Formula, Space group, Case, Theory, Remark, Substitutional energy [eV]
Ru2CoNiAl4, P4/mmm, "Ir substituting for Ru (site 1 of 2), 1 in 8", HSE06, -, -0.54
Ga4In3P3As4, "R3m, No. 160", "substitutional germanium impurity at the indium site (next to 4 As), 1 in 9", rMS-RPBEl, doubtful: it includes the strain energy of another functional's geometry, 0.65
La2AgAl7, P4mm, "Zn substituting for Al (site 4 of 5), 1 in 28", PBEsol, -, -0.18
Th3P4-type Pa3As4, -, "substitutional tin impurity at the arsenic site, 1 in 16", PBEsol, -, 1.80
NbTaSi, "Fmmm, No. 69", "substitutional molybdenum impurity at the tantalum site, 1 in 12", r2SCAN, -, 0.46
chalcopyrite magnesium germanium diphosphide, -, "substitutional silver impurity at the magnesium site, 1 in 10", PBEsol, doubtful, 1.82
Sn2Pb4S3Se3, "P1, No. 1", "substitutional bismuth impurity at the tin site (next to 2 S and 4 Se), 1 in 4", PET-OMAD-S (machine-learned potential), -, 0.42
Zn2La3Sr, "P4/mmm, No. 123", "substitutional magnesium impurity at the zinc site, 1 in 8", PET-OMat-S (machine-learned potential), -, 0.55
PtCa2Si, "R3m, No. 160", "substitutional iridium impurity at the platinum site, 1 in 7", PET-OMat-S (machine-learned potential), -, 0.57
UO2, Fm-3m, "Cl substituting for O, 1 in 16", PBEsol, doubtful, 5.61
PbCO2Cl, "C2/m, No. 12", "substitutional tellurium impurity at the chlorine site, 1 in 8", r2SCAN, -, 3.12
Al2Ga4N5P, "R3, No. 146", "substitutional arsenic impurity at the nitrogen site (site 3 of 3), 1 in 10", PBEsol, -, 2.63